We ran PBEsol on NiSi in F-43m (at 12 GPa) and found that its D(E) averaged from about 0.2 eV below to about 0.2 eV above EF is 0.437 states/eV per atom and its average vF is 9.051 10⁵ m/s.